Computed values

Q: What does LAK give for tetragonal Hf₂CN (P4/nmm)?
A: The electronic density of states near the Fermi level (within about 0.2 eV) is 0.183 states/eV per atom.

Q: What does HSE06 give for cubic HfCu₄Zn (F4̄3m)?
A: The electronic density of states near the Fermi level (within about 0.2 eV) is 0.118 states/eV per atom.

Task: estimate the WC result for La2InSi (Amm2).
Answer: electronic density of states near the Fermi level (within about 0.2 eV) 1.011 states/eV per atom, mean Fermi speed 2.307 10⁵ m/s, polarization-averaged intraband plasma energy 2.647 eV and directionally averaged resistivity–mean free path product 20.08 10⁻¹⁶ Ω m²

Q: What does WC give for monoclinic Ta₃Mo (P2/m)?
A: The electronic density of states near the Fermi level (within about 0.2 eV) is 1.047 states/eV per atom and the mean Fermi speed is 4.541 10⁵ m/s.

Q: What does r2SCAN give for tetragonal MoTaV₂Ge₂ (P4mm)?
A: The electronic density of states near the Fermi level (within about 0.2 eV) is 0.690 states/eV per atom, the polarization-averaged intraband plasma energy is 3.867 eV, the Drude ħω_p (ab-plane component) is 4.188 eV, the free-carrier plasma energy in the c direction is 3.127 eV, the directionally averaged resistivity–mean free path product is 11.02 10⁻¹⁶ Ω m² and the resistivity–mean free path product in the basal plane is 9.759 10⁻¹⁶ Ω m².

Task: estimate the LDA result for Sc4ZrO4 (I4/m) (on the lattice of Sc4ZrN4).
Answer: electronic density of states near the Fermi level (within about 0.2 eV) 0.528 states/eV per atom

Q: What does rev-vdW-DF2 give for NiAs-type TiAs (P6₃/mmc)?
A: The electronic density of states near the Fermi level (within about 0.2 eV) is 0.827 states/eV per atom and the mean Fermi speed is 2.920 10⁵ m/s.

Task: estimate the r2SCAN result for monoclinic ZrTiNb₂N₂ (Pm) (keeping the ZrTiMo₂N₂ lattice).
Answer: electronic density of states near the Fermi level (within about 0.2 eV) 0.364 states/eV per atom, polarization-averaged intraband plasma energy 2.991 eV and directionally averaged resistivity–mean free path product 21.72 10⁻¹⁶ Ω m²